According to DFT (PBEsol), Mg3SbAs [P2/m] (1 + 1 superlattice) has a conduction-band effective mass of 0.23 m₀.
At the r2SCAN meta-GGA level, delafossite ScAgO2 [R-3m] shows a conduction-band effective mass of 0.59 m₀.